DFT results

compound, symmetry, functional, atomic volume [Å^3/atom]
Ir, Fm-3m, r²SCAN, 14.6
intermetallic AcAl4, Imma, r²SCAN, 22.5
DyIn3O6 (dysprosium indium oxide), Ibca, r²SCAN, 13.6
HgS2Se2W2, P6_3/mmc, r²SCAN, 21.5